Calculated properties

PbLuAgS3 (space group Cmc21) by rev-vdW-DF2 → volume 22.9 Å3/atom
YSc2UO6 (space group Pmc21) by PBEsol, harmonic → lowest zone-centre optic phonon wavenumber calculated with PBEsol (negative when imaginary) 66 cm^-1, ω_max(Γ) (PBEsol, no NAC) 571 cm^-1, minimum phonon wavenumber over wave vectors that double the unit cell (DFT-PBEsol, negative when imaginary) 44 cm^-1, largest imaginary phonon frequency from PBEsol (shown as negative, 0 if none) 0 cm^-1, PBEsol highest phonon frequency ω_max 577 cm^-1, PBEsol mean phonon frequency ⟨ω⟩ 302 cm^-1
MgRuSi (space group P-62m) by DFT (r2SCAN) → volume 14.5 Å3/atom
TiMoB (space group Cmcm) by DFT (r2SCAN) → D_calc 7.04 g cm⁻³, ΔE vs. competing phases 3 meV per atom, E_coh 6.13 eV per atom, DOS(EF) 0.47 per eV per atom